Simulation summary

We ran DFT-HSE06 on Y<sub>3</sub>CoO<sub>6</sub> [Cmc2<sub>1</sub>, No. 36] and found that its calculated lowest direct bandgap is 3.35 eV, its calculated density is 5.30 g/cc and its formation energy ΔE<sub>cp</sub> relative to the most competing phases is 24 meV per atom.

When Mg<sub>2</sub>Pt<sub>3</sub>Sn<sub>2</sub> [P-4m2, No. 115] is calculated with DFT-r2SCAN, the ΔE<sub>f</sub> is -0.7 eV/atom.

When a (010) slab of Bi<sub>2</sub>(SO<sub>3</sub>)<sub>2</sub>(SO<sub>4</sub>) [C2/c, No. 15] is calculated with DFT-r2SCAN, the surface energy γ is 0.2 J m-2.

When Bi2InSe4I [C2/m] is calculated with DFT-HSE06, the calculated lowest direct bandgap is 1.72 eV.